Computed values

Compound; Symmetry; Method; Computed direct band gap [eV]; Mass per unit volume [g/cm3]; Decomposition energy (negative if stable) [meV atom⁻¹]
Si3Se; Cmcm; r²SCANh; 0.58; 3.00; 55
Lu2Mo4O15; P21/c; hybrid DFT (HSE06); 5.01; 4.88; 21